According to r2SCAN, AgInS2 in Pna21, orthorhombic has an E_f of -0.6 eV atom⁻¹.
At the r2SCAN level, La3Fe2Ni13 in Cmmm, orthorhombic shows an E_f of -0.2 eV atom⁻¹.
At the r2SCAN level, Ti3CrC4 in Pm-3m (no spin) shows an E_f of -0.6 eV atom⁻¹.
At the r2SCAN level, TiNbN2 in I41/amd shows an E_f of -1.5 eV atom⁻¹.
According to r2SCAN, Ba2Cd(CN)6 in C2, monoclinic has an E_f of -0.2 eV atom⁻¹.
According to PBE, CsNbF6 in R-3m, rhombohedral has an E_f of -3.2 eV atom⁻¹.
According to r2SCAN, Mg(N3)2 in Fd-3m, cubic has an E_f of 0.1 eV atom⁻¹.
At the PBE level, Cr3Fe5Ge3 in P3m1 shows an E_f of 0.0 eV atom⁻¹.
According to r2SCAN+D3, Na3VO4 in I-42m has an E_f of -2.3 eV atom⁻¹. Experiment gives Na3VO4 (phase not stated) a formation enthalpy of -420 kcal/mol (298 K).
According to r2SCAN, AgBiTe2 in R-3m has an E_f of -0.2 eV atom⁻¹.
According to r2SCAN, W2Fe3Si in P63/mmc, hexagonal has an E_f of -0.2 eV atom⁻¹.
According to r2SCAN+U+rVV10, VF5 in I4/m, tetragonal has an E_f of -2.7 eV atom⁻¹. As measured, VF5 (orthorhombic, Pnma) has a formation enthalpy of -1481 kJ/mol.
At the r2SCAN+rVV10 level, ScPuS3 in Pnma shows an E_f of -2.2 eV atom⁻¹.
According to PBEsol, Na2CdO2 in C2/c has an E_f of -1.2 eV atom⁻¹.
At the PBE level, BaEr2NiO5 in Immm shows an E_f of -2.7 eV atom⁻¹.
According to PBEsol, LiPtH3 in Pm-3m has an E_f of -0.4 eV atom⁻¹.
According to r2SCAN+rVV10, orthorhombic MnNiGe in Pnma, orthorhombic has an E_f of -0.3 eV atom⁻¹.
At the r2SCAN level, half-Heusler ZrPdPb in F-43m shows an E_f of -0.6 eV atom⁻¹.
According to r2SCAN+U+rVV10, Ca2CoO2Br2 in P3m1, trigonal has an E_f of -2.1 eV atom⁻¹.
At the r2SCAN level, NaRh2Sb2 in I4/mmm, tetragonal shows an E_f of -0.5 eV atom⁻¹.
At the r2SCAN+rVV10 level, BaSb in P63/mmc shows an E_f of -1.2 eV atom⁻¹.
According to r2SCAN, EuZnSi in P63/mmc, hexagonal has an E_f of -0.6 eV atom⁻¹.
At the r2SCAN level, Sr4ZrRu3O12 in P21/c shows an E_f of -2.4 eV atom⁻¹.
At the r2SCAN level, MgMn in Pm-3m, cubic shows an E_f of 0.1 eV atom⁻¹.